Simulation summary

Q: What does a symmetry test for piezoelectricity give for the barium zinc oxide BaZn<sub>2</sub>O<sub>3</sub> in Immm?
A: The largest harvesting figure e31,f²/ε is 0.0 GPa, the hydrostatic piezoelectric coefficient is 0.0 pC/N, the largest piezoelectric shear coefficient is 0.0 pC/N and the largest coupling of a shear thickness vibration is 0.0 %.

Q: What does r²SCAN give for CaRuIr intermetallic in Imma?
A: The bulk modulus is 152 GPa.